DFT-PBEsol gives a neutral cobalt antisite on the nickel site (CoNi) (site 3 of 3) in Ni5Co4Fe3 (P-4m2) (48 atoms per supercell, pure elements as reference) a formation enthalpy of 0.17 eV. r2SCAN+rVV10 predicts that a neutral missing nitrogen atom (VN) in Ti4PbZnN2 (P-6m2) (32 atoms per supercell, pure elements as reference) has a formation enthalpy of 4.78 eV. PET-OMat-S (machine-learned potential) gives a neutral missing gallium atom (VGa) (site 1 of 4) in Ga3As2Sb (R3) (24 atoms per supercell, pure elements as reference) a formation enthalpy of 2.17 eV. DFT-HSE06 predicts that a neutral native boron interstitial (B_i) in magnesium boron nitride (P4/mmm) (56 atoms per supercell, pure elements as reference) (remark: doubtful: it includes the strain energy of another functional's geometry) has a formation enthalpy of 1.86 eV. PET-OMat-S (machine-learned potential) gives a neutral Pd-on-Ca antisite in Ca2RhPdN (P4/mmm) (40-atom cell, from the pure elements) a formation enthalpy of 2.27 eV. DFT-r2SCAN predicts that a neutral Ge vacancy (next to 6 Co and 3 Mn) in MnCoGe (P31m) (27-atom cell, from the pure elements) (remark: doubtful: it relaxed to a cell whose proportions differ from the given one's by over 8%) has a formation enthalpy of 1.75 eV. DFT-HSE06 gives a neutral Cu vacancy (site 3 of 3) in RuCu3Al6 (P3m1) (40-atom cell, from the pure elements) (remark: doubtful: it includes the strain energy of another functional's geometry) a formation enthalpy of 1.56 eV. MACE-MPA-0 (machine-learned potential) predicts that a neutral missing germanium atom (VGe) in Rh5Sr2Ge4 (Fmmm) (33 atoms per supercell, pure elements as reference) has a formation enthalpy of 2.18 eV. MACE-MPA-0 (machine-learned potential) predicts that a neutral B interstitial in SrRhSn (P4/nmm) (24-atom cell, from the pure elements) has a formation enthalpy of 0.47 eV. DFT-PBEsol predicts that a neutral missing manganese atom (VMn) in dicalcium manganate (Cmce) (28 atoms per supercell, pure elements as reference) (remark: not the ground state; doubtful: two programs disagree under PBEsol) has a formation enthalpy of 8.43 eV. DFT (LDA) predicts that a neutral In interstitial in In3Ga4As7 (R3) (28-atom cell, from the pure elements) (remark: doubtful: it includes the strain energy of another functional's geometry) has a formation enthalpy of 2.15 eV. vdW-DF-cx predicts that a neutral palladium antisite on the gold site (PdAu) in AuPd4 (Immm) (supercell of 35 atoms, under palladium-rich conditions) (remark: doubtful: it includes the strain energy of another functional's geometry) has a formation enthalpy of 0.14 eV. DFT-HSE06 gives a neutral missing yttrium atom (VY) (next to 6 Ga, 1 Pd and 7 Pt) in Ga2PdPt3Y2 (P3m1) (32 atoms per supercell, pure elements as reference) (remark: doubtful: it includes the strain energy of another functional's geometry) a formation enthalpy of 4.82 eV. DFT-PBEsol predicts that a neutral missing copper atom (VCu) (site 3 of 3) in Cu6Ni6La (C2/m) (26 atoms per supercell, pure elements as reference) has a formation enthalpy of 1.20 eV. vdW-DF-cx gives a neutral magnesium antisite on the antimony site (MgSb) in Mg7Sb (P-6m2) (supercell of 48 atoms, under magnesium-rich conditions) (remark: doubtful: it includes the strain energy of another functional's geometry) a formation enthalpy of 0.11 eV. AM05 gives a neutral missing nickel atom (VNi) (site 2 of 2) in SnInNi6 (P-6m2) (24 atoms per supercell, pure elements as reference) (remark: doubtful: it includes the strain energy of another functional's geometry) a formation enthalpy of 1.04 eV. SCAN+rVV10 gives a neutral missing platinum atom (VPt) in AlPd5Pt2 (Pbam) (32 atoms per supercell, pure elements as reference) (remark: doubtful: it includes the strain energy of another functional's geometry) a formation enthalpy of 1.70 eV. DFT-HSE06 gives a neutral missing magnesium atom (VMg) (site 2 of 2) in BeMgSe2 (Cm) (48 atoms per supercell, pure elements as reference) a formation enthalpy of 5.12 eV. DFT-HSE06 gives a neutral missing bismuth atom (VBi) (site 2 of 2) in FeBi2TiO6 (R3) (30 atoms per supercell, pure elements as reference) (remark: doubtful) a formation enthalpy of 0.63 eV. DFT-PBEsol predicts that a neutral missing aluminum atom (VAl) (11-fold site) in Al6RhGe2 (P31m) (54 atoms per supercell, pure elements as reference) (remark: doubtful) has a formation enthalpy of 0.66 eV. MACE-MPA-0 (machine-learned potential) gives a neutral Li interstitial in Nb2W2STe7 (P3m1) (36-atom cell, from the pure elements) (remark: doubtful: it includes the strain energy of another functional's geometry) a formation enthalpy of -1.04 eV. PET-MAD-S 1.6 (machine-learned potential) gives a neutral native niobium interstitial (Nb_i) in NbTaC2 (P31m) (36 atoms per supercell, pure elements as reference) a formation enthalpy of 2.73 eV. DFT (LDA) gives a neutral Ti-on-V antisite in Ti2VB2 (P4/mbm) (30-atom cell, from the pure elements) (remark: doubtful: it includes the strain energy of another functional's geometry) a formation enthalpy of 0.07 eV. MACE-MPA-0 (machine-learned potential) gives a neutral missing nitrogen atom (VN) (next to 3 Ti and 3 Zr) in RuTiZr2N4 (P2_1/m) (32 atoms per supercell, pure elements as reference) a formation enthalpy of 2.77 eV.